DFT results

According to r²SCAN, Cu3MnAs2 in P4mm (remark: the magnetic order is undecided) has a maximum on-site magnetic moment of 3.97 Bohr magnetons, a μ0M of 0.56 T, an absolute value of the spin polarization at EF of 41 % and an energy of the lowest non-ferromagnetic order relative to the ferromagnetic state of 1 meV per magnetic atom.